Calculated properties

According to DFT-LDA, ScGe2TaO6 (Amm2) has a calculated Eg of 2.9 eV. At the HSE level, Cu2HgSnTe4 (I-42m) (+2.25% biaxial strain in the (001) plane, other dimensions held) shows a calculated Eg of 0.3 eV. According to HISS, Nb4S3Se2Te3 (P3m1) has a calculated Eg of 0.0 eV. According to HSE, Au4AgSr2Sb3 (P-4m2) has a calculated Eg of 0.0 eV. At the r2SCAN+rVV10 level, h-BN (P63/mmc) (under +1.5% shear between [0001] and [1-100]) shows a calculated Eg of 4.7 eV. In the lab, unstrained BN (hexagonal, P63/mmc) shows a band gap of 6.4 eV (approximate). According to GGA-PBEsol, AgMgY4 (P4/mmm) has a calculated Eg of 0.0 eV. At the HSE level, ZnCdTe2 (Pmm2) ((001) in-plane biaxial strain of -2%) shows a calculated Eg of 1.7 eV. At the evGW@r2SCAN level, ScYLi2I8 (C2/m) shows a calculated Eg of 4.9 eV. At the GW (G0W0 from r2SCAN) level, Na2BF5 (I41/amd) shows a calculated Eg of 11.3 eV. At the HSE06+D3(BJ) level, GaIn3Se2S2 (R3m) (under uniaxial strain of +3% in the [11-20] direction, other dimensions fixed) shows a calculated Eg of 1.2 eV. According to HSEsol, PdMn7 (Im-3m) has a calculated Eg of 0.0 eV. According to WC, PbFeMn2 (P4/mmm) has a calculated Eg of 0.0 eV.